DFT results

When a Ga DB (As_2O back-bonded) near Al₂O₃/GaAs(001) with Ga termination (0.5 Å into the GaAs from interface 2, the lower cation-terminated (001) face of GaAs against Al2O3, total charge 0, reaction: Ga• + NH3 → Ga-NH2 + H) is calculated with RPBE (remark: one path at one site in one model; the released atom ends up bonded, not free; not checked against measurements), the transition-state energy relative to the isolated neutral dangling bond and gas-phase NH₃ is 2.07 eV and the E_FS relative to neutral DB + NH₃(g) is 1.79 eV.
We ran HISS on the vacancy-Hf pair (v_O–Hf_Si) in low quartz (SiO₂) (net spin 1 μB at charge +1 and 0 μB at charge 0) (remark: one charge is never the lowest (negative U)) and found that its generalised configuration coordinate offset ΔQ between the +1 and 0 charge states is 2.74 amu^½ Å and its largest atomic displacement between the +1 and 0 charge states is 0.32 Å.
We ran ωB97M-V//ωB97X-D3(BJ) on the formation of the Mo(NH₂)⁺/O⁻ ion pair in electron collisions with free MoO(NH₂) molecules (remark: not checked against measurements) and found that its thermodynamic energy threshold E_thr at 0 K is 11.70 eV.
When tetragonal (P42/nmc) Hf0.5Zr0.5O2 with Sb on 12.5% of the cation sites and compensating vacancies on 3.12% of the O sites (stress-free, one quasi-random Hf14Zr14Sb4O62 cell) is calculated with DFT (LDA) (remark: not checked against measurements; the tetragonal cell is distorted, and is tetragonal only on average), the shortest axis of the pseudocubic unit cell is 5.039 Å, the intermediate pseudocubic lattice constant is 5.067 Å and the max(a_pc, b_pc, c_pc) is 5.160 Å.
When the electron-induced ion-pair dissociation of gaseous Ir(SiH₃)(CO)₄ into SiH₃⁺ and Ir(CO)₄⁻ is calculated with ωB97M-V//ωB97X-D3(BJ) (remark: not checked against measurements), the thermodynamic energy threshold E_thr at 0 K is 8.19 eV.
When MnP-type NiSi(010) with one S adatom per surface cell (114 Å² surface cell) is calculated with DFT (r2SCAN) (remark: not checked against measurements), the k∥-conserving fraction of electron reflection is 0.63 and the interband reflection fraction for electrons is 0.41.
We ran PBEsol ΔSCF on r2SCAN+rVV10 geometries on a C atom (bonded to O and 2 C, and to Mo of the surface; C-O 1.41 Å, C-C 1.47 to 1.51 Å, C-surface Mo 2.22 Å) of intact adsorbed hexafluoroacetylacetone (enol) on bare Mo(110) (coverage 0.89 per nm²) (remark: its lab check passed, but had no case like this) and found that its Fermi-referenced C 1s XPS binding energy calibrated to a single measured peak is 285.58 eV.
We ran PBEsol on rescaled r2SCAN geometries on a freestanding 2.95 nm thick membrane with (110) surface orientation, made of intermetallic RuAl [Pm3̄m, No. 221] (14 atomic layers, with 7.9 F atoms/nm² adsorbed in an ordered layer on the top face, 300 K, current along [1-10]) (remark: not checked against measurements; functionals differ widely on its moments) and found that its ballistic conductance normalised to width is 31.8 G₀/nm, its Sharvin conductance per unit area is 0.836 ×10¹⁵ S/m², its bulk-normalized ballistic conductance per area is 0.610, its fraction of bulk conductivity at the same constant scattering time is 0.473 and its ballistic conductance ratio G/G_clean (same crystallographic direction) is 0.899.
When NiI₂ adsorbed at the Ni-terminated (100) face of δ-Ni₂Si, with axes b < a < c is calculated with detailed balance with unit sticking on r2SCAN+rVV10//rev-vdW-DF2 (remark: the same calculation in rev-vdW-DF2 missed its lab check on binding energies; some starts fell apart, so it may be short-lived), the log₁₀ of the desorption rate coefficient in s⁻¹ at 200 °C is -30.8, the log₁₀ of the desorption rate coefficient in s⁻¹ at 300 °C is -22.4 and the log₁₀ of the desorption rate coefficient in s⁻¹ at 400 °C is -16.5.
We ran HSE06 on r2SCAN geometries on an O atom (bonded to 1 In, 1 Ga and 1 Zn; 2.80 Å from the defect) at an O vacancy holding two H (charge 0; as two H on metals; the missing O was bonded to 1 In, 1 Ga and 2 Zn; nearest metals Ga at 1.9 Å, Zn at 2.2 Å, In at 2.4 Å, Zn at 2.5 Å and Ga at 3.5 Å) in amorphous InGaZnO₄ quenched at 3 K/ps (remark: such values missed their lab check; a learned potential made the glass) and found that its ¹⁷O NMR quadrupolar coupling parameter C_Q is 5.23 MHz.
When CH₃CO adsorbed on the (111) facet of CoSi₂ with Si as the terminating layer is calculated with rev-vdW-DF2 (remark: this method missed its lab check), the E_form (ref. CH₄(g), H₂O(g), H₂(g)) is 1.63 eV.
When the MnP-type NiSi(010) / one sheet of h-BN / MnP-type NiSi(010) junction (listed from the bottom up, matched at 3:16:3 surface cells, strained by up to 2%, each crystal's close-packed rows turned from the last one's by 10° then 10°, taking the sheet's zigzag rows) is calculated with vdW-DF-cx (remark: the same calculation in r2SCAN missed its lab check; an idealized interface; a layer is distorted or partly rebuilt; a lower structure may exist), the work of adhesion (between the h-BN and the upper NiSi) is 0.51 J/m².